Task: estimate the r2SCAN meta-GGA result for Ba2MoWO8 in I-4 (superlattice with 1/1 periodicity).
Answer: calculated band gap 4.58 eV